First-principles data

We ran DD-RSH-CAM on La_Si in 4H-SiC in #186 (on the 2a site with 4 C neighbours at a mean 1.88 Å) and found that its distance from the La atom to its nearest neighbour, C (charge -1) is 2.31 Å and its displacement of the La atom from the lattice site (charge -1) is 0.02 Å. We ran r²SCAN on La_C in cubic diamond (C) and found that its distance from the La atom to its nearest neighbour, C (charge -1) is 2.02 Å and its displacement of the La atom from the lattice site (charge -1) is 0.05 Å.